[DFT (PBE)] Tb3V2Ge3 (Cmcm): heat of formation = -0.56 eV per atom
[DFT (PBE)] MnPt₃ (#123) (remark: not the ground state): heat of formation = -0.35 eV per atom
[DFT (PBE)] BaMnCoAs₂ (#119) (remark: doubtful): heat of formation = -0.59 eV per atom
[DFT-LDA] IrPd₂NiSi₄ (#6) (remark: doubtful: it includes the strain energy of another functional's geometry): heat of formation = -0.64 eV per atom
[DFT (PBE)] MgAl₂SnO₆ (#155): heat of formation = -2.40 eV per atom
[DFT (PBEsol)] Mn₆O (#162): heat of formation = -0.25 eV per atom
[DFT (PBE)] LiNbO3-type MgSiO₃ (remark: doubtful: it includes the strain energy of another functional's geometry): heat of formation = -2.60 eV per atom; vs measured: MgSiO3 (orthoenstatite, Pbca): formation enthalpy -1546 kJ/mol, or -3.2052 eV/atom (298 K)
[revTPSS] inverse perovskite Ba₃PbO (#221): heat of formation = -1.45 eV per atom
[PET-MAD-S 1.6 (machine-learned potential)] Cd₅Zn₅S₂Se₈ (#8): heat of formation = -0.82 eV per atom
[optB88-vdW] Al₂B₄N₅As (#38) (remark: doubtful: it includes the strain energy of another functional's geometry): heat of formation = -0.55 eV per atom
[r2SCAN+D3(BJ)-ATM] NaMgBO₃ (#15): heat of formation = -2.65 eV per atom
[r2SCAN meta-GGA] Ga₃P₂Sb (#156) (remark: doubtful: it includes the strain energy of another functional's geometry): heat of formation = -0.34 eV per atom
[DFT (PBE)] SrCaTi₂O₆ (#63): heat of formation = -3.14 eV per atom
[SevenNet-0+D3(BJ) (machine-learned potential)] NaTa₃O₈ (#59): heat of formation = -2.77 eV per atom
[DFT (PBE)] MoAg (#166): heat of formation = 0.50 eV per atom
[DFT (PBEsol)] HgZn₅SeTe₅ (#156): heat of formation = -0.37 eV per atom